DFT results

* YTe in Cmcm, No. 63: r2SCAN ΔH$_f$ -1.40 eV per atom
* LiAg$_3$Si$_2$O$_6$ in Pca2$_1$, No. 29, temperature: 300: Boltzmann equation in PET-MAD, on a structure that the potential relaxed and DFT didn't relative weight of the Wigner coherence term in κ$_{lat}$ at 300 K (BTE with an ML interatomic potential) 52.31 %, 4ph share of the total scattering rate of heat-carrying phonons at 300 K (phonon BTE with an ML potential) 12.5 %, phonon mean free path at 50% cumulative lattice thermal conductivity at 300 K (BTE, machine-learning potential) 1.3 nm, lattice thermal conductivity along the a axis at 300 K from the Boltzmann transport equation with a machine learning interatomic potential 0.98 W/m-K, lattice contribution to the thermal conductivity along b at 300 K (Boltzmann transport, ML interatomic potential) 1.35 W/m-K, c-axis κ$_{lat}$ at 300 K from Boltzmann transport with a machine-learned force field 0.76 W/m-K
* Pd5B in P21/c: r2SCAN volume per atom 13.8 Å^3/atom
* rhombohedral Bi2Te3 in R-3m: HSE06 electron Fermi-surface complexity factor calculated with the HSE06 hybrid functional 3.2, HSE06 electron effective mass along the lightest direction 0.11 m_e, m$_e$* (HSE06, heaviest direction) 1.33 m_e, HSE06 minimum direct CB1–CB2 splitting near the CBM 0.72 eV, assured N$_v$*K* for electrons (HSE06) 3.2, assured electron DOS mass m$_{de}$ calculated with the HSE06 hybrid functional 0.35 m_e
* BONH$_2$ (110) surface in P2$_1$2$_1$2$_1$, No. 19: r2SCAN+rVV10 valence band maximum below the vacuum level 5.31 eV
* Sr$_2$La$_2$Ge$_2$O$_9$ in P2$_1$/c, No. 14, temperature: 300: r2SCAN 4ph scattering rate Γ$_{4ph}$ normalised by the total rate for heat-carrying modes at 300 K (BTE with r2SCAN force constants) 13.0 %, phonon mean free path at 50% cumulative lattice thermal conductivity at 300 K (BTE, r2SCAN) 32.4 nm
* C14 MgCo$_2$: r2SCAN net magnetization 1.07 μ_B/atom
* Mn$_3$TaO$_8$ in Immm, No. 71: HSE06 volume per atom 10.1 Å^3/atom
* NaGaGeSi2As2 in R3m: r2SCAN+rVV10 ΔH$_f$ -0.25 eV per atom
* fergusonite YNbO$_4$: r2SCAN with the gap of HSE06, with independent particles largest principal refractive index in the long-wavelength limit 2.16, single-oscillator energy E$_0$ 9.1 eV
* chalcopyrite BeSnP$_2$, temperature: 300: Boltzmann equation in r2SCAN+rVV10 direction-averaged lattice thermal conductivity κ$_L$ at 300 K from dispersion-corrected r2SCAN 35.3 W/m-K, lattice contribution to the thermal conductivity along the least conducting axis at 300 K, calculated by solving the BTE with the r²SCAN functional 32.59 W/m-K, max/min LTC anisotropy at 300 K (DFT-r2SCAN + BTE) 1.12, mean fractional phonon linewidth at T = 300 K from r²SCAN Boltzmann transport calculations 0.29 %, wave-like tunneling fraction of the lattice thermal conductivity at 300 K from the Boltzmann transport equation with r2SCAN 0.39 %
* La$_3$InPo$_6$ in Cmc2$_1$, No. 36, temperature: 300: Boltzmann equation in r2SCAN average κ$_L$ at 300 K (BTE, r2SCAN) 0.98 W/m-K, lattice contribution to the thermal conductivity along the least conducting axis at 300 K, calculated by solving the BTE with the r²SCAN functional 0.90 W/m-K, max/min LTC anisotropy at 300 K (DFT-r2SCAN + BTE) 1.19, mean fractional phonon linewidth at T = 300 K from r²SCAN Boltzmann transport calculations 1.91 %, wave-like tunneling fraction of the lattice thermal conductivity at 300 K from the Boltzmann transport equation with r2SCAN 8.89 %